Simulation summary

Task: estimate the GGA-PBEsol result for Ru (P63/mmc) (in shear on (11-22) along [11-2-3], other stresses relaxed).
Answer: true shear stress (at 17.5% shear strain) 24.9 GPa, true shear stress (at 19.2% shear strain) 24.2 GPa and true shear stress (at 21% shear strain) 22.2 GPa

Q: What does r2SCAN+rVV10 give for layered hexagonal Al0.75Sc0.25N doped with 16.7 cat% Y, held flat (Al28Sc12Y8N48 SQS supercell, one configuration, coherent with wurtzite (0001) at -2% biaxial strain) (remark: not checked against measurements)?
A: The lattice constant a is 3.284 Å and the lattice constant c is 4.714 Å.

Q: What does r²SCAN give for a Zn atom (bonded to 4 O at 1.90 to 2.03 Å) (the higher in coupling of 2 such) in amorphous In-Ga-Zn oxide (In:Ga:Zn = 1:1:2) (defect-free, quenched sample 1) (remark: such values missed their lab check; a learned potential made the glass)?
A: The quadrupole coupling C_Q of ⁶⁷Zn is 19.8 MHz and the field-gradient asymmetry η is 0.88.

Q: What does transition-state theory on HSE06-D3(BJ)//r2SCAN+rVV10 give for the etch step (*Si)GeCl3 + *Si-Cl → *Si-*Si + GeCl4(g), where the two that stay were already bonded before the step (GeCl4 leaving, with a neighbour's Cl; once the site has reacted with 2 Cl2; Ge in place of the reacting Si atom) on Si(100)-(2×1), with one Cl on each dimer atom (1.18 nm² cell) (remark: r2SCAN+rVV10 missed its lab check on barriers; includes the strain of a crowded layer)?
A: The log10 of the rate constant of crossing the barrier in s⁻¹ (from an intermediate, 25 °C) is 4.8, the log10 of the rate constant of crossing the barrier in s⁻¹ (from an intermediate, 250 °C) is 8.2 and the log10 of the rate constant of crossing the barrier in s⁻¹ (from an intermediate, 600 °C) is 10.0.

Task: estimate the r2SCAN+rVV10 result for the etch step (*O)2SiF2 + HCl(g) → (*O)SiClF2 + *OH (HCl breaking the Si-O back bond; once the site has reacted with 1 HF) on a-SiO2 with a free-OH surface coverage of 1.4 groups/nm² (cleavage of the 1.60 Å bond of the Si initially coordinated by F at 1.58 and 1.58 Å and O at 1.59 and 1.60 Å, cell area 1.45 nm²) (remark: one patch of a glass that a learned potential made; one site of one small amorphous model; the surface is metastable, as it has a lower form).
Answer: length of the new Si-Cl bond in the product 2.02 Å and length of the new O-H bond in the product 0.96 Å

Q: What does LAK on r2SCAN geometries give for an O atom (neighbours Ga at 1.83 Å (which has 3 O), In at 2.35 Å (7 O), In at 2.38 Å (7 O), In at 2.45 Å (6 O); 2.94 Å from the defect) at an O vacancy (charge +1; the missing O was bonded to 1 In and 2 Ga; nearest metals Ga at 1.7 Å, Ga at 1.8 Å, In at 2.5 Å, In at 3.5 Å and In at 3.8 Å) in amorphous In-Ga oxide (In:Ga = 1:1) (remark: not checked against measurements; a learned potential made the glass; this form is never the stable one in HSE06)?
A: The isotropic ¹⁷O hyperfine coupling is -45.8 MHz, the principal ¹⁷O hyperfine value (smallest in size) is -24.7 MHz, the principal ¹⁷O hyperfine value (middle in size) is -24.9 MHz and the principal ¹⁷O hyperfine value (largest in size) is -87.9 MHz.

Q: What does rev-vdW-DF2 give for a substitutional Ge atom in the top layer of Cu(100) (remark: this method missed its lab check on pure metals)?
A: The substitution energy (Ge taken from solid Ge, Cu returned to solid Cu) is -0.59 eV and the segregation energy (from the like site 5.4 Å deep, negative if this site is favored) is -0.58 eV.

Task: estimate the r²SCAN result for a Ga atom (neighbours O at 1.84, 1.92, 1.95, 2.02 and 2.17 Å; nearest metal Zn at 3.08 Å; 2.49 Å from the defect) at interstitial H (charge +1; as a hydroxyl; nearest metals Ga at 2.5 Å, Zn at 2.6 Å, In at 2.8 Å, In at 2.8 Å and In at 3.0 Å) in amorphous In-Ga-Zn oxide (In:Ga:Zn = 2:2:1) (remark: not checked against measurements; a learned potential made the glass; without the cell's charged background, about 0.2 eV higher per unit of positive charge; with the core hole its sign may differ).
Answer: initial-state Ga 1s binding-energy shift (relative to its element's mean in the defect-free film) 0.45 eV and initial-state Ga 1s binding-energy shift (relative to the same atom without the defect) 0.51 eV